Computed values

Measurements on Ni (Fm-3m) find a C44 of 125 GPa (cubic, single crystal, 298 K).
Task: estimate the r2SCAN+D4 result for cubic Ni (Fm-3m, #225).
Answer: elastic stiffness constant C33 319 GPa, elastic stiffness constant C44 152 GPa and elastic stiffness constant C66 152 GPa

In the lab, InSb (F-43m) shows a C44 of 31.1 GPa (cubic).
Task: estimate the r2SCAN+rVV10 result for zinc-blende InSb.
Answer: elastic stiffness constant C33 65.4 GPa, elastic stiffness constant C44 29.7 GPa and elastic stiffness constant C66 29.7 GPa